Simulation summary

ωB97X-D3(BJ) predicts that gaseous AlMe2(OSiH3)⁻ (doublet, anion of: dimethyl(siloxo)aluminium) has a zero-point energy of 2.708 eV. ωB97X-D3(BJ) predicts that gaseous PtF6⁻ (doublet, anion of: platinum hexafluoride) has a zero-point energy of 0.374 eV, a lowest harmonic wavenumber of 201 cm-1 and a highest harmonic wavenumber of 672 cm-1. ωB97X-D3(BJ) predicts that gaseous SiCl2(NEtMe) (name: dichloro(ethylmethylamido)silicon) has a zero-point energy of 3.148 eV. ωB97X-D3(BJ) predicts that gaseous Ir(O)H⁻ (doublet, anion of: hydridooxoiridium) has a zero-point energy of 0.226 eV. ωB97X-D3(BJ) predicts that gaseous SiOBr2 (name: dibromooxosilicon) has a zero-point energy of 0.177 eV. ωB97X-D3(BJ) gives gaseous Zr(NH2)(NMe2)⁻ (doublet, anion of: amido(dimethylamido)zirconium) a zero-point energy of 2.821 eV. ωB97X-D3(BJ) predicts that gaseous GaClI2⁺ (doublet, cation of: chlorodiiodogallium) has a zero-point energy of 0.077 eV. ωB97X-D3(BJ) predicts that gaseous Ta(NtBu)(NMe2)⁻ (doublet, anion of: (tert-butylimido)(dimethylamido)tantalum) has a zero-point energy of 5.621 eV.